Calculated properties

| compound | method | remark | result |
|---|---|---|---|
| La2BiO2 (103) [I4/mmm]/In6S7 (001) [P21/m] stack | r2SCAN+rVV10 | this method failed a lab check: work of separation | work of interfacial separation 0.876 J/m2 |
| Mo5Si3 (100) [I4/mcm]/YSi2 (11-20) [P6/mmm] stack | r2SCAN+rVV10 | - | work of interfacial separation 3.10 J/m2; shortest interatomic distance across the interface 2.39 angstrom; contact potential 0.541 eV |